Simulation summary

1. sodium tantalum selenide (Na$_3$TaSe$_4$) (I$\bar{4}$2m, #121): GAM incompressibility 19 GPa
2. Mn2Fe5Ni (P4mm): MACE-MPA-0 (machine-learned potential) incompressibility 130 GPa
3. In$_4$BNP$_4$ (R3m, #160): MACE-MPA-0 (machine-learned potential) incompressibility 77 GPa
4. calcium platinum oxide (Ca$_2$PtO$_4$) (Cmmm, #65): MACE-MPA-0 (machine-learned potential) incompressibility 97 GPa
5. Mg$_2$HgZnSeTe$_3$ (P1, #1): PET-OMat-S (machine-learned potential) incompressibility 38 GPa
6. Hf$_2$TiS$_4$Se$_2$ (P3m1, #156): PET-MAD-S 1.6+D3(BJ) (machine-learned potential) incompressibility 38 GPa
7. Na$_2$CdSiSe$_3$Te (Cm, #8), at a pressure of 0.5 GPa: DFT-PBEsol incompressibility 31 GPa
8. Al$_3$SiCP$_2$N (P1, #1): MACE-MPA-0 (machine-learned potential) incompressibility 109 GPa